Nb2Ta2CN2 (Imm2) | DFT (r2SCAN) | average DOS within approximately ±0.2 eV of the Fermi level: 0.420 states/eV per atom
AuGa2AlSb4 (C2/m) | DFT (LDA) | average DOS within approximately ±0.2 eV of the Fermi level: 0.499 states/eV per atom